First-principles data

| compound | case | functional | remark | result |
|---|---|---|---|---|
| bare Cu(111) surface | reaction [C4H10N]* + Ru(EtCp)2 → EtCp* + [C4H10N]Ru(EtCp) (Ru(EtCp)2 = bis(ethylcyclopentadienyl)ruthenium) at a full inhibitor layer of butylamine (bound by BuNH2 → C4H10N* + ½ H2; 6.1 per nm²), A = 1.48 nm², P = 10 Pa | transition-state theory on optB88-vdW//r²SCAN+rVV10 | not checked against measurements; a surface atom is drawn up, over an unknown barrier; an inhibitor lifts off the surface, over an unknown barrier; from a constrained structure, not a true saddle; the final products' energy is unknown; with estimated vibrations | log10 of net reaction events per site per second at 150 °C, disregarding competing reactions -58.7; log10 of net reaction events per site per second at 250 °C, disregarding competing reactions -47.6; log10 of net reaction events per site per second at 350 °C, disregarding competing reactions -40.0 |
| amorphous phase of In-Ga-Zn-O with 1:3:6 cation stoichiometry | H atom (neighbours Zn at 1.79 Å (which has 5 O); nearest O at 2.39 and 2.60 Å) with the most spin in its sphere at interstitial H (charge 0; as H on metal; nearest metals Zn at 1.8 Å, Ga at 2.8 Å, Zn at 2.9 Å, Zn at 3.0 Å and Zn at 3.2 Å) | HSE06 on r²SCAN geometries | a learned potential made the glass; the structure isn't a minimum in HSE06; this form is never the stable one in HSE06 | s contribution to the local spin moment in the PAW sphere 0.318 electrons |